First-principles data

Au3 Cu3 Zn1 (space group No. 176) by r²SCAN -> N(E_F) 0.26 per eV per atom
Sc2Pd9Sb (space group P4/mmm) by r²SCAN -> reflectance at 450 nm 65 %, reflectance at 550 nm 57 %, reflectance at 633 nm 55 %, reflectance at 650 nm 55 %
Cu2 Zn3 (space group No. 43) by r²SCAN -> width of the hyperbolic region 0.00 eV, average interband ε₂ between 800 and 2500 nm 49
Mn4 Se1 Te3 (space group No. 187) by r²SCAN -> ∂E_g/∂p -64.0 meV/GPa, theoretical hydrostatic deformation potential of the gap (dE_g/dlnV) 3.67 eV, theoretical direct-gap volume deformation potential a_V 2.06 eV, logarithmic volume derivative of the magnetic moment 0.25, bulk modulus under hydrostatic loading 57.3 GPa
Fr1 K1 S1 (space group No. 129) by r²SCAN+rVV10 -> energy above the convex hull 13 meV per atom, D_calc 4.52 g/cm3, SOC-corrected formation energy -1.251 eV atom⁻¹
Ba1 Gd1 Li1 S3 (space group No. 63) by r²SCAN -> closest Li–S contact distance 2.38 Å, closest Gd–S contact distance 2.75 Å, closest Ba–S contact distance 3.17 Å
LuAG (lutetium aluminum garnet) by r²SCAN -> lutetium 5d occupation number per atom 1.2, VBM-referenced center of mass of the occupied Lu 5d partial DOS -2.72 eV, lutetium 4f occupation number per atom 14, VBM-referenced center of mass of the occupied Lu 4f partial DOS -1.54 eV, aluminum 3p occupation number per atom 0.7, VBM-referenced center of mass of the occupied Al 3p partial DOS -3.42 eV
Cu1 Ir2 Y2 (space group No. 71) by r²SCAN -> elastic constant C44 26.0 GPa, elastic constant C55 39.9 GPa, elastic constant C66 47.1 GPa